1. RhSbSe in P213, at 10 GPa: HSE12s calculated energy gap 1.29 eV
2. HfSn₄S₄Se₆ in P3m1, no. 156, on the lattice of Sn4GeS4Se6: optB88-vdW calculated energy gap 0.52 eV